Calculated properties

| Formula | Space group | Functional | Effective mass of electrons [m_e] |
|---|---|---|---|
| ZrTlCsF6 | No. 149 | r2SCAN | 1.34 |
| ordered NaTa0.5Nb0.5O3 | No. 44 | AM05 | 0.46 |
| Ca2SrBaP2O | No. 107 | MS2 | 0.28 |
| Ga2InPAs2 | No. 8 | PBEsol | 0.03 |